FeB (space group P-6m2, no. 187), (11-20)-plane biaxial strain: +2.25%
functional: LDA
DOS near EF (about ±0.2 eV): 0.469 states/eV per atom
Fermi velocity averaged over the Fermi surface: 3.453 10⁵ m/s
E_strain: 15.84 meV per atom
direction-averaged in-plane stress σip (positive for tension): 14.28 GPa

ordered NiAl0.5Ga0.5 (space group P4/mmm, no. 123)
functional: PBEsol
DOS near EF (about ±0.2 eV): 0.426 states/eV per atom
Fermi velocity averaged over the Fermi surface: 6.667 10⁵ m/s

V5Ga (space group Cmmm, no. 65)
functional: HSE06
DOS near EF (about ±0.2 eV): 0.574 states/eV per atom
shear modulus (VRH average): 77.30 GPa
E_VRH: 204.2 GPa
Poisson's ratio (Voigt–Reuss–Hill average): 0.321
isotropic aggregate VP: 6.590 km/s
transverse sound velocity vt of the polycrystalline aggregate: 3.383 km/s

LiZnGe (space group F-43m, no. 216)
functional: LDA
DOS near EF (about ±0.2 eV): 0.365 states/eV per atom
Fermi velocity averaged over the Fermi surface: 10.65 10⁵ m/s

TiAgAl (space group Immm, no. 71)
functional: PBEsol
DOS near EF (about ±0.2 eV): 0.906 states/eV per atom
shear modulus (VRH average): 56.10 GPa
E_VRH: 145.9 GPa
free-carrier plasma energy averaged over all directions: 3.804 eV
direction-averaged ρλ: 11.20 10⁻¹⁶ Ω m²
Poisson's ratio (Voigt–Reuss–Hill average): 0.301

ScZr3 (space group P-6m2), on the lattice of YZr3
functional: r²SCAN+SOC
DOS near EF (about ±0.2 eV): 1.078 states/eV per atom
Fermi velocity averaged over the Fermi surface: 2.346 10⁵ m/s

Hf3VCN2 (space group I4mm)
functional: r²SCAN+rVV10
DOS near EF (about ±0.2 eV): 0.471 states/eV per atom

ScRhZn2 (space group I4/mmm, no. 139)
functional: MS2
DOS near EF (about ±0.2 eV): 0.317 states/eV per atom
Fermi velocity averaged over the Fermi surface: 7.023 10⁵ m/s